With N12, we obtain for SrY4Ag5 (P4/mmm) a calculated band gap of 0.00 eV.
With SevenNet-0 (machine-learned potential), we obtain for HfNiSi2 (Pmn21) a shear modulus (Hill average) of 43.24 GPa, a Young's modulus (Hill average) of 118.5 GPa, a Poisson's ratio (Hill average) of 0.370, a longitudinal speed of sound in a polycrystal of 4.939 km/s, a transverse speed of sound in a polycrystal of 2.240 km/s and an elastic Debye temperature of 311.0 K.